First-principles data

CCHCH2CHCCCH2CO/Ir(111) adsorption system; rev-vdW-DF2; minimum adsorbate–surface C–Ir distance: 1.98 Å; longest C–C bond in the adsorbed species: 1.54 Å; internal C-O bond length of the adsorbate: 1.21 Å
CH3CNCH3 adsorbed on Al/Ir-terminated IrAl(110); rev-vdW-DF2; minimum adsorbate–surface C–Ir distance: 1.99 Å; minimum adsorbate–surface C–Al distance: 2.52 Å; minimum adsorbate–surface N–Al distance: 2.09 Å; minimum adsorbate–surface N–Ir distance: 2.25 Å; intramolecular C–C bond length of the adsorbed species: 1.50 Å; length of the longest C-N bond within the adsorbed species: 1.47 Å